Simulation summary

RPA@r2SCAN gives MgHfZrIn (Pmmm) a formation energy referenced to the P4/mmm phases of MgZr$_{2}$In and MgHf$_{2}$In of -7.426 meV per atom.